Calculated properties

hafnium titanium zinc boride Hf2Ti3ZnB8 [R-3m, #166], partner: Cu(111) | r²SCAN+rVV10 | W_ad on Cu(111) (r²SCAN+rVV10): 4.18 J/m2 | ratio of work of adhesion to work of cohesion for the interface with Cu(111) (DFT, r2SCAN+rVV10): 1.12
In0.6875Ga0.3125As0.5625P0.4375/In0.3125Al0.6875As0.75P0.25 heterojunction (substrate: InP(001)) | HSE06+SOC | conduction band offset of the second layer with respect to the first layer: 0.665 eV | valence band offset of the first layer with respect to the second layer: 0.166 eV | computed bandgap of the first layer: 0.884 eV | computed bandgap of the second layer: 1.72 eV
cubic NbC(100)/tetragonal MoO2(001) junction | r²SCAN+rVV10 | work of separation: 1.59 J/m2 | minimum distance across the interface d_min: 1.97 Å | contact potential difference Φ(film) − Φ(substrate): -0.813 eV
Fm-3m CaS(100) on R-3m RbLuS2(10-11), fit 2 | r²SCAN+rVV10 | work of separation: 0.328 J/m2 | minimum distance across the interface d_min: 2.99 Å | dipole-induced potential shift at the interface: 1.24 eV
monolayer PtTeS stacked on monolayer Mo0.25W0.75Se2 | HSE06 with r²SCAN's spin-orbit shift (remark: unreliable, as it has next to no gap) | computed bandgap of the bottom layer: 1.74 eV | computed bandgap of the top layer: 1.23 eV
BaPt on amorphous SiO2 | r²SCAN with HSE06 band edges (remark: a learned potential made the glass; doubtful) | p-SBH: 6.37 eV
PbTiO3/NaSbO3 heterojunction (substrate: NaSbO3(001)) | a dielectric-dependent hybrid+SOC (remark: this method failed a lab check: barrier for electrons) | conduction band offset of the second layer with respect to the first layer: -0.749 eV
CaSi deposited on Ge(100) | r²SCAN with HSE06 band edges | n-SBH: 0.480 eV | p-SBH: 0.172 eV
Ta3AlC2 [P63/mmc], partner: Al(001) | r²SCAN+rVV10 | W_ad on Al(001) (r²SCAN+rVV10): 1.47 J/m2 | ratio of work of adhesion to work of cohesion for the interface with Al(001) (DFT, r2SCAN+rVV10): 0.60 | interfacial energy γ with the aluminum (001) surface calculated using r2SCAN+rVV10: 2.36 J/m2
orthorhombic Cu2SnTe3(010)/rock-salt MgO(100) junction | r²SCAN+rVV10 (remark: this method failed a lab check: work of separation) | work of separation: 0.311 J/m2
β-Al0.5In0.25Ga1.25O3/β-Al0.5Ga1.5O3 heterojunction (substrate: β-In0.25Ga1.75O3(010)) | a dielectric-dependent hybrid+SOC (remark: this method failed a lab check: barrier for holes) | valence band offset of the first layer with respect to the second layer: -0.0109 eV
magnesium aluminum telluride MgAl2Te4 [Fd-3m, #227] | HSE06 hybrid DFT | minimum direct CB1–CB2 splitting near the CBM (HSE06, up to 5 eV): 0.13 eV
Hg0.4375Zn0.5625Te/Hg0.375Cd0.625S0.25Te0.75 heterojunction (substrate: CdTe(001)) | HSE06+SOC | conduction band offset of the second layer with respect to the first layer: -0.293 eV | valence band offset of the first layer with respect to the second layer: 0.184 eV | computed bandgap of the first layer: 0.604 eV | computed bandgap of the second layer: 0.495 eV
Al2Si8C9O [P21, #4] | r²SCAN+rVV10 | density ρ: 3.19 g/cc | E_hull (compound itself excluded from the hull): 54 meV/atom | cohesion energy: 6.43 eV atom⁻¹
monolayer HfS2 stacked on monolayer WTe2 | r²SCAN+rVV10 with HSE06 band edges (remark: unreliable, as it has next to no gap) | conduction band offset of the top layer with respect to the bottom layer: -1.15 eV
sillenite Bi12SiO20(110)/cubic Sc2O3(110) | r²SCAN+rVV10 with HSE06 band edges | valence band offset of the film with respect to the substrate: 0.730 eV | conduction band offset of the film with respect to the substrate: -1.59 eV
In0.1875Ga0.8125As0.25Sb0.75/In0.0625Al0.9375As0.0625Sb0.9375 heterojunction (substrate: GaSb(001)) | HSE06+SOC | conduction band offset of the second layer with respect to the first layer: 0.788 eV | valence band offset of the first layer with respect to the second layer: 0.333 eV | computed bandgap of the first layer: 0.313 eV | computed bandgap of the second layer: 1.43 eV
hexagonal CdS(10-10)/cubic BaSnO3(100) junction | r²SCAN+rVV10 | work of separation: 0.891 J/m2 | minimum distance across the interface d_min: 2.23 Å | dipole-induced potential shift at the interface: 1.47 eV
cubic PbS(111)/rhombohedral TlBiS2(0001), lattice match 2 | r²SCAN+rVV10 with HSE06 band edges | valence band offset of the film with respect to the substrate: 0.278 eV | conduction band offset of the film with respect to the substrate: 0.325 eV
P63/mmc Nb2AlC(0001) on F-43m ZnS(110) | r²SCAN+rVV10 with HSE06 band edges (remark: this method failed a lab check: a barrier's change between two metals on one substrate) | n-SBH: 0.704 eV | p-SBH: 2.70 eV
hexagonal Ta2GaC(0001) on tetragonal ZnF2(100) | r²SCAN+rVV10 with HSE06 band edges (remark: this method failed a lab check: a barrier's change between two metals on one substrate) | n-SBH: 1.04 eV | p-SBH: 5.11 eV
orthorhombic Sb2Se3(100)/orthorhombic YCuS2(100) | r²SCAN+rVV10 with HSE06 band edges | valence band offset of the film with respect to the substrate: 0.321 eV | conduction band offset of the film with respect to the substrate: -0.990 eV
cubic Sc2O3(100)/cubic Y2Ti2O7(100) junction | r²SCAN+rVV10 | work of separation: 2.30 J/m2 | minimum distance across the interface d_min: 1.85 Å | dipole-induced potential shift at the interface: -0.661 eV
rhombohedral MgTiO3(0001)/α-Cr2O3(0001) | r²SCAN+rVV10 with HSE06 band edges | valence band offset of the film with respect to the substrate: -2.29 eV | conduction band offset of the film with respect to the substrate: -1.57 eV
P63mc GaN(10-10) on P63mc BeO(0001)A | r²SCAN+rVV10 | work of separation: 1.53 J/m2 | minimum distance across the interface d_min: 1.71 Å | dipole-induced potential shift at the interface: 1.20 eV
cuprite Cu2O(110)/c-BN(110) junction | r²SCAN+rVV10 | work of separation: 1.68 J/m2 | minimum distance across the interface d_min: 1.52 Å | dipole-induced potential shift at the interface: -0.918 eV
P6/mmm LaCu2(10-10) on P42/mnm MgSb2O6(101) | r²SCAN+rVV10 | minimum distance across the interface d_min: 1.95 Å | dipole-induced potential shift at the interface: -2.08 eV
Cmc21 Si2N2O(110) on P42/mnm MgSb2O6(101) | r²SCAN+rVV10 | work of separation: 2.31 J/m2 | minimum distance across the interface d_min: 1.60 Å | dipole-induced potential shift at the interface: 0.486 eV
cubic ZnS(110)/rhombohedral BiAlO3(11-20) junction | r²SCAN+rVV10 | minimum distance across the interface d_min: 1.95 Å
orthorhombic YGe3(001)/cubic NaBr(100) junction | r²SCAN+rVV10 (remark: this method failed a lab check: work of separation) | work of separation: 0.411 J/m2
zinc-blende ZnTe(110)/cubic ScPdSb(100), lattice match 3 | r²SCAN+rVV10 with HSE06 band edges | valence band offset of the film with respect to the substrate: -1.05 eV | conduction band offset of the film with respect to the substrate: 0.588 eV
cubic KTaO3(110)/orthorhombic LaGaO3(100) junction | r²SCAN+rVV10 | work of separation: 3.08 J/m2 | minimum distance across the interface d_min: 1.96 Å | dipole-induced potential shift at the interface: -1.29 eV